Q: What does DFT (PBEsol) give for the band of the antisymmetric C-H stretch of CH3 bonded to C (4 modes per cell) at the reacting site before the step O-H* + (O)2Hf(NEtMe)2* → (O)3Hf(NEtMe)* + HNEtMe (earlier: Hf(NEtMe)4 binds at O-H and loses NEtMe as HNEtMe, then the grafted group loses NEtMe as HNEtMe to another O-H) on OH-terminated amorphous SiO$_{2}$ (4.1 OH nm⁻²) (slab model with a cell area of 1.5 nm²) (remark: one small patch, and a learned potential made the glass)?
A: The mean length of the stretching bonds is 1.103 Å.